Simulation summary

CuNiSrSi (R3m) / SevenNet-l3i5 (machine-learned potential) / Hill shear modulus: 27.65 GPa / aggregate Young's modulus Y (VRH): 72.51 GPa / C11: 137.2 GPa / C12: 55.49 GPa / C13: 31.74 GPa / C33: 87.18 GPa
InPt7 (Fm-3m) / LAK (remark: doubtful) / near-Fermi-level density of states (DOS, window half-width ≈ 0.2 eV): 1.024 states/eV per atom
Co2BaSi (Pmmn) / MACE-MPA-0 (machine-learned potential) / E_form: -0.23 eV atom⁻¹
Au2AgIn2Sn (R3m), -3.6% biaxial strain in the (0001) plane / DFT-r2SCAN / unit-cell edge length a: 4.438 angstrom / unit cell dimension c: 23.77 angstrom / theoretical density: 10.45 g/cm³ / mean nearest-neighbour (NN) spacing: 2.768 angstrom / shortest Sn–X distance (X in the first shell): 2.820 angstrom / longest Sn–X distance (X = first-shell neighbor): 3.418 angstrom
Ti5Ga (Cmmm) / DFT-r2SCAN / theoretical density: 5.167 g/cm³ / mean nearest-neighbour (NN) spacing: 2.842 angstrom / unit-cell edge length a: 4.029 angstrom / lattice parameter b: 12.30 angstrom / unit cell dimension c: 4.010 angstrom / ⟨dNN⟩ (Ga site, 12-fold coordination): 2.852 angstrom
Mg3Cd3TeS3Se2 (Cm) / DFT-r2SCAN / me*: 0.20 m0
Mg5TiZr4 (P4/mmm), biaxial ε∥ = +1%, (001) plane / DFT-r2SCAN / relative change in the (001) interplanar spacing: -1.428 %
Fe4TiHf3 (P4/mmm) / WC / near-Fermi-level density of states (DOS, window half-width ≈ 0.2 eV): 0.431 states/eV per atom
WZnPb2O6 (Fm-3m) / AM05 (remark: doubtful) / harmonic mean of the directional hole effective masses: 0.724 m0
TiPt3Au2 (Cmmm) / BEEF-vdW / near-Fermi-level density of states (DOS, window half-width ≈ 0.2 eV): 0.507 states/eV per atom
Ga2Y3SiGe (Cm) / DFT-PBEsol / V/N: 21.2 Å3/atom
Cl (Cmce), uniaxial strain ∥ [100]: +2.25% / GW (G₀W₀@HSE06) (remark: doubtful: the step to a band edge, which was taken from another method's bands, may not hold here) / computed band gap: 6.89 eV
TaHfTeSSe2 (Pm), biaxial ε∥ = +1.2%, (001) plane / MVS / near-Fermi-level density of states (DOS, window half-width ≈ 0.4 eV): 0.432 states/eV per atom
AuNiF6 (P-3) / MS0 / near-Fermi-level density of states (DOS, window half-width ≈ 0.4 eV): 0.237 states/eV per atom / spin polarisation of the electronic states near the Fermi level: -15.69 % / max. atomic spin moment ms: 1.567 μ_B
AuNiCr2 (P4/mmm), uniaxial strain ∥ [110]: +2.4% / vdW-DF / near-Fermi-level density of states (DOS, window half-width ≈ 0.4 eV): 1.097 states/eV per atom / max. atomic spin moment ms: 2.501 μ_B
NbTaLa2O8 (C2) / TASK / me*: 2.97 m0